the (201) twin boundary in monoclinic HfO2 by HSE06 (remark: not checked against measurements) → γ$_{GB}$ 1.546 J/m^2
rock-salt NTi, N-site vacancy by r²SCAN (remark: not checked against measurements) → isotropic elastic dipole (positive for lattice expansion) -0.9 eV
a-Al$_{2}$O$_{3}$ slab with 7.2 surface OH per nm², MoO2Cl2 adsorbed on a full inhibitor layer of CF3COOH (bound by CF3COOH + OH* → C2O2F3* + H2O; 3.6 per nm²), 1.11 nm² supercell, gas pressure 10 Pa by transition-state theory on optB88-vdW//r²SCAN+rVV10 (remark: not checked against measurements; one patch of a glass that a learned potential made; the slab has a lower form; with estimated vibrations) → log10 θ$_{eq}$ of the intact molecule at 400 °C, neglecting reactions -7.7
atomic O adsorbed on Ru(0001) precovered with 1.9 chd per nm², 1.59 nm² cell, chd: 1,3-cyclohexadiene by rev-vdW-DF2 → sum of net atomic Bader charges over the adsorbate -0.89 e, ΔΦ$_{ads}$ 0.14 eV, highest harmonic wavenumber of the adsorbate 459 cm^-1
reaction Mo((CH3)3CN)2(N(CH3)2)2* → Mo((CH3)3CN)(N(CH3)2)2* + (CH3)3CN* on Mo(110) precovered with 3.4 N(CH3)2 per nm², surface cell area 1.75 nm² by harmonic transition-state theory on optB88-vdW//rev-vdW-DF2 (remark: the same calculation in rev-vdW-DF2 missed its lab check on clean surfaces' barriers; may be too fast, as any rise to the separated fragments isn't counted) → log10(k$_{1}$/s⁻¹), forward step, T = 200 °C -9.6, log10(k$_{1}$/s⁻¹), forward step, T = 300 °C -7.0, log10(k$_{1}$/s⁻¹), forward step, T = 400 °C -5.3, log₁₀ of the reaction probability per gas-surface collision at 300 °C, without blocking by the layer -18.7
a-InGaZnO$_{4}$ containing one V_O, sample mean by HSE06 (relaxed in HSE06) (remark: a learned potential made the glass; not checked against measurements; the RPA puts such levels lower in energy) → CTL (+2/0) depth from the CBM, most stable site at each charge -0.17 eV
OH⁻ formation from PO$_{2}$(OH) by gas-phase DEA with loss of neutral PO$_{2}$ by PBE0-D3(BJ)//ωB97X-D3(BJ) (remark: not checked against measurements) → E$_{th}$ (thermochemical, 0 K) 2.84 eV
rearranged a-Si$_{3}$N$_{4}$ slab with NH$_{2}$ and NH species, recoil ejection of H from the surface, H recoil perpendicular to and away from the surface, outermost site, 1 H–N surface bond, cell area 1.16 nm², 0 K by PBEsol on r²SCAN geometries (remark: not checked against measurements; a learned potential made the glass) → frozen-geometry removal energy E$_{rem}$ of neutral H 5.42 eV
Ir_n cluster (n = 2) on silylated α-cristobalite SiO$_{2}$(101) (OSiMe3 coverage 2.4 nm⁻², OH coverage 2.4 nm⁻²), before reaction with the surface by HSE06+D3(BJ)//r²SCAN+rVV10 (remark: the same calculation in r2SCAN+rVV10 missed its lab check; may include a change of the surface itself; an atom lies within the surface; rests on an intact structure that is metastable against reacting with the surface) → energy of the heaped or upright form less the flat-lying form 0.02 eV
wurtzite GaN (P6$_{3}$mc, hexagonal), Pd hopping between interstitial positions, path: the lowest for long-range travel within one plane, charge 0 by r²SCAN (remark: it may have changed its form; not checked against measurements) → energy barrier to migration with the cell volume changed hydrostatically by -1.5% 0.694 eV, diffusion barrier at -2% equibiaxial strain in the (001) plane 0.560 eV, migration energy at +1% strain under uniaxial stress along [100], most favorable orientation 0.753 eV
the product complex of the gas-phase abstraction RuCl2(CO)3 + H → RuCl(CO)3 + HCl, doublet by PBE0-D3(BJ)//ωB97X-D3(BJ) (remark: not checked against measurements) → enthalpy change from the free reactants at 298 K -170.3 kJ/mol
PO* + * → O* + P* on Al/Rh-terminated RhAl(110), with * a surface site by harmonic transition-state theory on rev-vdW-DF2 (remark: this method missed its lab check on barriers) → log10(k$_{1}$/s⁻¹), forward step, T = 200 °C 7.1, log10(k$_{1}$/s⁻¹), forward step, T = 300 °C 8.1, log10(k$_{1}$/s⁻¹), forward step, T = 400 °C 8.8, log10 of the reverse rate constant in s⁻¹ at 300 °C, per site at unit coverages 8.0
the reaction CH2NC* → CHNC* + H* on Sc/Si-terminated ScSi(010) (axes c < a < b) by harmonic transition-state theory on r²SCAN+rVV10//rev-vdW-DF2 (remark: the same calculation in rev-vdW-DF2 missed its lab check on barriers) → log10(k$_{1}$/s⁻¹), forward step, T = 200 °C 2.3, log10(k$_{1}$/s⁻¹), forward step, T = 300 °C 4.2, log10(k$_{1}$/s⁻¹), forward step, T = 400 °C 5.5
amorphous In-Ga-Zn-O (In:Ga:Zn = 1:1:2), Zn atom (bonded to 4 O; 3.49 Å from the defect) at an O vacancy holding two H (charge +2; as one H on metal and a hydroxyl; the missing O was bonded to 2 In and 2 Zn; nearest metals In at 2.0 Å, Zn at 2.5 Å, In at 2.8 Å, Zn at 3.1 Å and Zn at 3.5 Å) by r²SCAN (remark: such values missed their lab check; a learned potential made the glass) → ⁶⁷Zn quadrupolar coupling constant C_Q 29.8 MHz, EFG asymmetry parameter η 0.55
H$_{2}$O adsorption on OH- and H-covered Si(100)-2×1, one OH and one H per dimer, all OH on the same side of the row, adsorbed without dissociation, 0.85/nm² by r²SCAN+rVV10 → O-H(surf)···O hydrogen bond length (shortest, H···O) 1.70 Å, largest change in O-H bond length on adsorption 0.016 Å
free-standing (001) slab of polar orthorhombic (Pca21) ZrO$_{2}$ with 6 cation layers, c as the polar axis, biaxial strain of +3%, no adsorbates, positive and negative faces defined by the unrelaxed slab's polarization by r²SCAN+rVV10 (remark: not checked against measurements; the film left that phase as it relaxed, and what it became depends on the search) → mean cation Bader charge Q$_{B}$ in cation layer 1 from the positively polarised surface 2.58 e, mean cation Bader charge Q$_{B}$ in cation layer 2 from the positively polarised surface 2.66 e, mean cation Bader charge Q$_{B}$ in cation layer 3 from the positively polarised surface 2.67 e, mean cation Bader charge Q$_{B}$ in cation layer 4 from the positively polarised surface 2.67 e, mean cation Bader charge Q$_{B}$ in cation layer 5 from the positively polarised surface 2.66 e, mean cation Bader charge Q$_{B}$ in cation layer 6 from the positively polarised surface 2.58 e
the reaction SiHCl* → SiH* + Cl* on Si-terminated hexagonal MoSi2(10-11) by optB88-vdW//rev-vdW-DF2 (remark: the same calculation in rev-vdW-DF2 missed its lab check; the saddle has no imaginary mode on a rigid slab; the surface itself rearranges) → activation energy (E$_{a}$) relative to the adsorbed reactant state 0.14 eV
elementary step CH$_{3}$O* + * → CH$_{3}$* + O* on NbSi$_{2}$(10$\bar{1}$2) with Si termination by harmonic transition-state theory on optB88-vdW//rev-vdW-DF2 (remark: the same calculation in rev-vdW-DF2 missed its lab check on barriers; a structure isn't fully relaxed; the surface itself rearranges) → log10(k$_{1}$/s⁻¹), forward step, T = 200 °C 1.1, log10(k$_{1}$/s⁻¹), forward step, T = 300 °C 3.3, log10(k$_{1}$/s⁻¹), forward step, T = 400 °C 4.8
atomic Cl adsorbed on hydroxylated bixbyite In2O3(111), with 3.4 bridging OH per nm², surface coverage 0.56 /nm² by r²SCAN+rVV10 (remark: a self-trapped state could be lower; the gap nearly closes, so it's sensitive to the cell and method) → shortest interfacial Cl-In bond, adsorbate Cl to substrate In 2.87 Å
O vacancy in a stack of amorphous Al$_{2}$O$_{3}$ sandwiched between Mo(110) electrodes, with an excess of 6.2 O per nm², 1.2 Å from the outermost atomic plane of the electrode at interface 1, coordinated by 1 Al and 3 Mo, 8.9×10¹³ cm⁻² by PBEsol (remark: one site in one model; not checked against measurements) → defect formation energy at the electrode Fermi level, referenced to O$_{2}$ molecules 3.84 eV, energy to transfer this site's O into an inner interstitial site of the electrode (negative if energetically favourable) 2.65 eV, energy cost of taking O from this site to the nearer interface (negative = energy gain) -0.87 eV
wz-AlN with a cation-site Nd concentration of 16.7%, cell and ions relaxed to zero stress, one Al$_{40}$Nd$_{8}$N$_{48}$ SQS cell, single ferroelectric domain by r²SCAN (remark: the same calculation in r2SCAN+rVV10 missed its lab check) → piezoelectric coefficient d$_{33}$ 6.1 pm/V, piezoelectric coefficient d$_{31}$ -2.9 pm/V, piezoelectric coefficient d$_{15}$ -5.3 pm/V, d33,f piezo coefficient of a clamped thin film (c-axis direction) 4.10 pm/V
conversion of the ring species cyclo[CCCH$_{2}$CH$_{2}$CHCHCH$_{2}$CH]* to cyclo[CCCH$_{2}$CHCHCHCH$_{2}$CH]* with release of H* onto Rh(211) by harmonic transition-state theory on optB88-vdW//rev-vdW-DF2 (remark: the same calculation in rev-vdW-DF2 missed its lab check on barriers) → log10(k$_{1}$/s⁻¹), forward step, T = 200 °C 6.6, log10(k$_{1}$/s⁻¹), forward step, T = 300 °C 7.7, log10(k$_{1}$/s⁻¹), forward step, T = 400 °C 8.5, log10 of the reverse rate constant in s⁻¹ at 300 °C, per site at unit coverages 5.9
wurtzite AlN (P63mc), vacancy of N, charge 0, spin 1/2, about Cs symmetry, nucleus: Al with 3 N at 1.88 to 1.90 Å, with the most spin by HSE06 (remark: the isotropic part lacks core polarization) → smallest-magnitude principal value of the ²⁷Al hyperfine tensor 179 MHz, principal ²⁷Al hyperfine coupling of second-largest magnitude 182 MHz, aluminum-27 A-tensor principal value with the largest magnitude 226 MHz
the gas-phase ion-pair formation e⁻ + CHF2CF2CH2F → CHF2CF2⁻ + CH2F⁺ + e⁻, parent molecule: 1,1,2,2,3-pentafluoropropane by B2GP-PLYP-D3(BJ)//ωB97X-D3(BJ) (remark: not checked against measurements) → E$_{th}$ (thermochemical, 0 K) 11.42 eV